DFT results

Task: estimate the rev-vdW-DF2 result for Pt(111) with adsorbed CH3C(CH2)NH2.
Answer: shortest C–Pt bond length between adsorbate and surface 2.08 Å, shortest N–Pt bond length between adsorbate and surface 2.12 Å, r_max(C–C), adsorbate-internal bonds 1.52 Å and d_C–N of the adsorbed species 1.49 Å